First-principles data

- AlCrW₂ (Immm): DFT (r2SCAN) mean interband ε2 from 800 to 2500 nm 31
- Sc₃Ni₂B₂N₃ (I4/mmm): DFT (r2SCAN) mean interband ε2 from 800 to 2500 nm 11
- AlGaIr₂Fe₂Zr₂ (P4̄m2): DFT (r2SCAN) mean interband ε2 from 800 to 2500 nm 31
- VNb₂B₄ (Immm): DFT (r2SCAN) mean interband ε2 from 800 to 2500 nm 31
- Ca5Rh2Sn (I4/mcm): DFT (r2SCAN) mean interband ε2 from 800 to 2500 nm 23
- Co₃MnTi₄ (P4/mmm): DFT (r2SCAN) mean interband ε2 from 800 to 2500 nm 20
- Sn₂MnSc₆ (P6̄2m): DFT (r2SCAN) mean interband ε2 from 800 to 2500 nm 28
- AlZnZr₃ (Cmcm): DFT (r2SCAN) mean interband ε2 from 800 to 2500 nm 33
- NiAgS₄ (P2/c): DFT (r2SCAN) mean interband ε2 from 800 to 2500 nm 7.4
- Ba3Pd2Ge4 (C2/m): DFT (r2SCAN) mean interband ε2 from 800 to 2500 nm 17
- Tc₃Sc₃Pa (R3m): DFT (r2SCAN) mean interband ε2 from 800 to 2500 nm 26
- Ir₄SiP (P4/mmm): DFT (r2SCAN) mean interband ε2 from 800 to 2500 nm 17